First-principles data

The 13 O atoms (those within 4 Å of the defect) at an O vacancy holding one H (charge -1; as H on metal; the missing O was bonded to 3 In and 1 Ga; nearest metals In at 2.1 Å, In at 2.3 Å, Ga at 2.4 Å, In at 2.6 Å and Ga at 3.7 Å) in amorphous InGaZnO4 was studied in r2SCAN meta-GGA (remark: not checked against measurements; a learned potential made the glass; metals trap two of the electrons, and in HSE06 such forms are almost never as stable as charge +1; without the cell's charged background, about 0.2 eV higher per unit of positive charge), where its average initial-state O 1s BE shift vs. the same atoms in the defect-free cell equals -0.13 eV.